rev-vdW-DF2 gives InGaBAlSb4 (Pm) (remark: doubtful: it includes the strain energy of another functional's geometry) a ΔH_f of 0.2 eV atom⁻¹.
MACE-MPA-0+D3(BJ) (machine-learned potential) predicts that Ag2InScO4 (P-3m1) has a ΔH_f of -1.8 eV atom⁻¹.
SevenNet-l3i5 (machine-learned potential) gives NaAlGeO4 (I-4) a ΔH_f of -2.2 eV atom⁻¹.
r2SCAN predicts that ordered Mg0.5Hg0.5S (Pmmn) has a ΔH_f of -0.8 eV atom⁻¹.
r²SCAN+D3(BJ) gives Zn6S5Se (P31m) a ΔH_f of -1.0 eV atom⁻¹.
vdW-DF2 predicts that Ti4IrPt (P4/mmm) has a ΔH_f of -0.7 eV atom⁻¹.
r2SCAN predicts that Ni2Al3 (I4/mmm) has a ΔH_f of -0.5 eV atom⁻¹. In experiments on Ni2Al3 (hexagonal, P-3m1), the formation enthalpy is -282.4 kJ/mol (298 K).
r2SCAN gives Sr4ZnO5 (I4/mmm) a ΔH_f of -2.6 eV atom⁻¹.
WC gives ordered TaSi0.5Ge1.5 (C2) (remark: doubtful: it includes the strain energy of another functional's geometry) a ΔH_f of -0.3 eV atom⁻¹.
r²SCAN+SOC gives Cu2HgGeSe3Te (Cm) (remark: doubtful: it includes the strain energy of another functional's geometry) a ΔH_f of -0.3 eV atom⁻¹.
LDA predicts that Mg3Sn3S4Se2 (P3m1) has a ΔH_f of -1.0 eV atom⁻¹.
r2SCAN predicts that La4Pd3O8 (I4/mmm) has a ΔH_f of -2.5 eV atom⁻¹.